{"compound": "Hf5VPd4", "space_group": "Cmmm", "method": "r2SCAN", "remark": "doubtful: the cell and its end members may not have kept one structure", "energy of mixing from V3Pd2 and Hf3Pd2 in the I4/mmm structure [meV/atom]": -32.71}